DFT results

At the HSE06 level, Pa<sub>2</sub>N<sub>3</sub>F [P4<sub>2</sub>/mcm, tetragonal] shows a theoretical band gap of 2.59 eV.